First-principles data

Calculations on the aqueous oxidation of the In-N bond of In(OH)2(H2O)-NH2 (a cluster model of InN) by H2O2 (3 further explicit waters, etchant at 1 mol/L, multistep oxidation) with ωB97M-V/SMD//B3LYP-D4 (remark: this method missed its lab check; probably too high, as this functional overestimates saddles with a long O-O bond; the metal has fewer neighbors than in many solids, so may react far more easily than its film; the metal may hold too few waters; ωB97M-V's barriers on metals are below measured ones) yield a free energy of activation ΔG_act (25 °C, max. rise from reactants or any prior minimum) of 142.2 kJ mol⁻¹ and a log₁₀(k_TST/s⁻¹) per bond (25 °C, [etchant] = 1 M) of -12.1.

Calculations on the aqueous cleavage of the Si-H bond of SiH2(GeH3)-H (a cluster model of SiGe) by HF (3 further explicit waters, etchant at 1 mol/L, associative path) with r²SCAN-D4/SMD//B3LYP-D4 (remark: this method missed its lab check) yield a free energy of activation ΔG_act (25 °C, max. rise from reactants or any prior minimum) of 70.6 kJ mol⁻¹ and a log₁₀(k_TST/s⁻¹) per bond (25 °C, [etchant] = 1 M) of 0.4.